LDA on r2SCAN+rVV10 geometries run on freestanding (101)-oriented tetragonal HfO2 (P42/nmc) thin film with a thickness of 6 cation layers, indexed on a 3.6 × 3.6 × 5.2 Å cell, bare, doped with 2 Lu for Hf and 1 O vacancy per 45 Å² cell, dopants in the outermost cation layer (remark: the same calculation in r2SCAN+rVV10 missed its lab check; the doped film is only metastable; includes the doped film's leaving its phase with the dopants in the middle) finished: segregation energy from the film's middle (negative if favorable) = -0.114 eV per Lu